First-principles data

rutile-type TiO$_2$–SiO$_2$ superlattice with (001) interfaces, 5 and 1 cation planes in turn, stress-free, space group C2/m, the ideal rutile cell's axes a ≤ b
functional: DFT-LDA
remark: the same calculation in r2SCAN+rVV10 missed its lab check; undoped rutile TiO2 comes out much too soft
a-axis soft-mode frequency: 99 cm^-1
soft-mode frequency (E ∥ b): 99 cm^-1
soft-mode frequency along the c axis: 129 cm^-1
soft-mode fraction of the ionic dielectric constant along a: 0.13
ratio of the soft-mode dielectric strength to the ionic permittivity along b: 0.13
soft-mode fraction of the ionic dielectric constant along c: 0.52